DFT results

When Zr substituting for W in TiWP2 in P-3m1 (1 in 9) is calculated with DFT-r2SCAN, the density of states within about 0.4 eV of the Fermi level is 0.491 states/eV per atom. We ran r2SCAN+D3(BJ)-ATM on neutral oxygen at an interstitial site in PtSTe in C2/m, #12 (36-atom supercell) and found that its density of states within about 0.4 eV of the Fermi level is 0.212 states/eV per atom. We ran WC on Co3Si in P6_3/mmc, #194 and found that its density of states within about 0.4 eV of the Fermi level is 1.334 states/eV per atom. When a neutral Cs vacancy in CsCu4Se3 in P4/mmm (32-atom cell) is calculated with TM, the density of states within about 0.4 eV of the Fermi level is 0.561 states/eV per atom. When chromium replacing molybdenum (14-fold site) in AlMo4Nb2Ti in R-3m, #166 (substituted fraction x = 1/16) is calculated with DFT-HSE06, the density of states within about 0.4 eV of the Fermi level is 0.725 states/eV per atom, the spin polarisation near the Fermi level is 0.71 %, the net spin moment of the cell is 2.039 μB and the largest spin moment on one atom is 3.189 μB. We ran BLYP on S4V5 in I4/m, #87 and found that its density of states within about 0.4 eV of the Fermi level is 0.652 states/eV per atom. When cobalt replacing platinum in LaMg2Pt2 in I4/mmm, #139 (substituted fraction x = 1/10) is calculated with DFT-r2SCAN, the density of states within about 0.4 eV of the Fermi level is 0.496 states/eV per atom. We ran DFT-r2SCAN on a neutral Sn vacancy in Nb4SnC2S in P-6m2 (32-atom cell) and found that its density of states within about 0.4 eV of the Fermi level is 0.436 states/eV per atom. We ran TPSS on tungsten replacing platinum in damiaoite (In2Pt) (substituted fraction x = 1/8) and found that its density of states within about 0.4 eV of the Fermi level is 0.451 states/eV per atom. When Zr substituting for Ta in TiTaGe in I4/mmm (1 in 10) is calculated with DFT (LDA), the density of states within about 0.4 eV of the Fermi level is 0.674 states/eV per atom. We ran DFT-r2SCAN on Hf7Ir4Ti in Imma, #74 (intermediate pair) and found that its density of states within about 0.4 eV of the Fermi level is 0.850 states/eV per atom. We ran DFT-PBEsol on AlBa2Te4 in P2_1/m, #11 (remark: doubtful) and found that its density of states within about 0.4 eV of the Fermi level is 0.032 states/eV per atom. We ran v2-sregTM on Fe2GaIr4Pd2Ti4Zn3 in Fmm2, #42 and found that its density of states within about 0.4 eV of the Fermi level is 0.303 states/eV per atom. When a neutral C interstitial in Nb2VSi2 in P4/mbm (30-atom cell) is calculated with optB88-vdW, the density of states within about 0.4 eV of the Fermi level is 0.691 states/eV per atom. We ran vdW-DF3-opt2 on neutral yttrium on the magnesium site in Mg3Y in Pm-3m, #221 (32-atom supercell) and found that its density of states within about 0.4 eV of the Fermi level is 0.847 states/eV per atom. When hafnium replacing strontium in AuGeIn2Sr in I4mm, #107 (substituted fraction x = 1/5) is calculated with DFT-r2SCAN, the density of states within about 0.4 eV of the Fermi level is 0.351 states/eV per atom. When aluminum replacing copper in infinite-layer CuO2Sr (with 25% aluminum) is calculated with HISS (remark: doubtful: the average over energy may be far from the value at the Fermi level itself, and can even change the other way), the density of states within about 0.4 eV of the Fermi level is 0.002 states/eV per atom. We ran TM on Ag7Cu2 in P-3m1, #164 and found that its density of states within about 0.4 eV of the Fermi level is 0.279 states/eV per atom. We ran DFT-PBEsol on manganese replacing hafnium (14-fold site) in CGaHf3 in Cmcm, #63 (with 5.56% manganese) (remark: doubtful) and found that its density of states within about 0.4 eV of the Fermi level is 0.591 states/eV per atom, its net spin moment of the cell is 2.532 μB and its largest spin moment on one atom is 2.599 μB. When indium replacing gold in AgAu2Sr5 in Fmmm, #69 (substituted fraction x = 1/8) is calculated with DFT-PBEsol, the density of states within about 0.4 eV of the Fermi level is 0.721 states/eV per atom. We ran HSE03 on Al12RhRu in Amm2, #38 and found that its density of states within about 0.4 eV of the Fermi level is 0.269 states/eV per atom. When copper replacing silicon in GeLa2Ni2Si in P4mm, #99 (substituted fraction x = 1/4) is calculated with r2SCAN-L, the density of states within about 0.4 eV of the Fermi level is 0.793 states/eV per atom. When neutral aluminum on the silicon site in Al3AuLa3Si2 in P31m, #157 (27-atom supercell) is calculated with vdW-DF-C09, the density of states within about 0.4 eV of the Fermi level is 0.465 states/eV per atom. We ran DFT-HSE06 on Ga substituting for Si in LaPd2Al4Si in P4/nmm (1 in 4) and found that its density of states within about 0.4 eV of the Fermi level is 0.307 states/eV per atom.